Calculated properties

PBEsol ΔSCF on r2SCAN+rVV10 geometries predicts that a C atom (in C8H17CoN2; bonded to H, N and 2 C; one of 2 alike) of the adsorbed product of the step O-H* + Co(iPr-amd)2 → O-Co(iPr-amd)* + HiPr-amd (iPr-amd = N,N'-diisopropylacetamidinato) on low-cristobalite SiO$_2$ (101) facet terminated by single silanols at 4.9/nm² (adsorbed at an areal density of 0.61/nm²) (remark: not checked against measurements; the product may have lower forms) has a C 1s chemical shift referenced to the carbon atom bonded to 4 H in the free CH$_4$ molecule of 0.25 eV.